DFT results

Task: estimate the PET-OMat-S (machine-learned potential) result for the magnesium cadmium oxide Mg2CdO3 (space group P-3m1).
Answer: average volume per atom 11.0 Å³/atom

Task: estimate the DFT-LDA result for Mg4RhZn (space group P4/mmm).
Answer: average volume per atom 17.0 Å³/atom